First-principles data

Al4CuLaGe2 [R-3m] by MACE-MPA-0 (machine-learned potential) → modulus of rigidity (Hill average) 36.67 GPa, modulus of elasticity (Hill average) 95.43 GPa, stiffness matrix element C11 131.1 GPa, stiffness matrix element C12 46.64 GPa, stiffness matrix element C13 58.49 GPa, stiffness matrix element C33 132.3 GPa